compound & system & method & remark & log₁₀(k$_{TST}$/s⁻¹) per bond (80 °C, [etchant] = 1 M) \\
\hline
Zr–N bond scission by H$_3$PO$_4$(aq) in the Zr(OH)$_3$-NHZr(OH)$_3$ cluster model of an oxidized Zr nitride surface & 3 further explicit waters, etchant at 1 mol/L, a path on which the metal first binds the new group & LC-ωPBE-D3(BJ)/SMD//B3LYP-D4 & this method missed its lab check; the change with temperature is unreliable; the metal has fewer neighbors than in many solids, so may react far more easily than its film; the metal may hold too few waters; ωB97M-V's barriers on metals are below measured ones; forms with a further bridge, which can be much lower, were left out & 2.9 \\
aqueous cleavage of the Zn-O bond of Zn(OH)(H2O)2-OZn(OH)(H2O)2 (a cluster model of an oxide of In, Ga, Zn or Sn, such as IGZO or ITO) by water (helped by NH3) & 3 further explicit waters, etchant at 1 mol/L, hydrolysis & ωB97M-V/C-PCM//B3LYP-D4 & this method missed its lab check; the change with temperature is unreliable; the metal has fewer neighbors than in many solids, so may react far more easily than its film; the metal may hold too few waters; ωB97M-V's barriers on metals are below measured ones; forms with a further bridge, which can be much lower, were left out & 4.0 \\
aqueous cleavage of the Al-N bond of Al(OH)2(H2O)-NHAl(OH)2(H2O) (a cluster model of AlN) by NH2OH (by its O) & 3 further explicit waters, etchant at 1 mol/L, a path on which the metal first binds the new group & PBE0-D3(BJ)/SMD//B3LYP-D4 & this method missed its lab check; the change with temperature is unreliable; the metal has fewer neighbors than in many solids, so may react far more easily than its film; the metal may hold too few waters; ωB97M-V's barriers on metals are below measured ones; forms with a further bridge, which can be much lower, were left out & 2.9 \\
breaking of the Mo-O bond in a cluster model of MoO$_3$, MoO$_2$(OH)-OMoO$_2$OH, on reaction with HF in the aqueous phase & no further explicit waters, etchant at 1 mol/L, a path on which the metal first binds the new group & PBE0-D3(BJ)/SMD//B3LYP-D4 & this method missed its lab check; the change with temperature is unreliable; the metal has fewer neighbors than in many solids, so may react far more easily than its film; the metal may hold too few waters; ωB97M-V's barriers on metals are below measured ones; forms with a further bridge, which can be much lower, were left out & 5.8 \\